{"compound": "Pt2HgCd", "space_group": "I4/mmm", "method": "phonons alone in r²SCAN, at 300 K", "mean free path of conduction electrons at 300 K with the r2SCAN meta-GGA [nm]": 26.1}
{"compound": "Ba3HgCo2O6", "space_group": "C2", "method": "r²SCAN+U", "magnetic moment per atom [μ_B/atom]": 0.00}
{"compound": "KW3S3", "space_group": "P6_3/m, No. 176", "method": "r²SCAN", "magnetic moment per atom [μ_B/atom]": 0.00}
{"compound": "Ni4Pd5", "space_group": "I4/mmm, No. 139", "method": "r²SCAN", "enthalpy of formation [eV per atom]": 0.03}